C vacancy with 4 N in place of 4 Si beside it near the interface of SiO2 on the polar faces of 4H-SiC, 3.8 Å into the 4H-SiC from interface 1, the Si face, (0001), of 4H-SiC against SiO2 by HSE06 (remark: one site in one model; this method missed its lab check) => isotropic C-13 hyperfine coupling of the atom with the most spin at charge state -1 190.2 MHz